Computed values

Measurements on CdTe (F-43m) find an electron affinity of 4.5 eV (300 K). When the (10-10) surface of wurtzite CdTe (P63mc) (4.0 Å film) is calculated with HSE06 hybrid DFT, the CBM depth below vacuum is 3.36 eV. When Pb₆Se₂STe₃ (Cm) is calculated with DFT (PBEsol) (remark: doubtful), the conduction-band effective mass is 0.12 m0.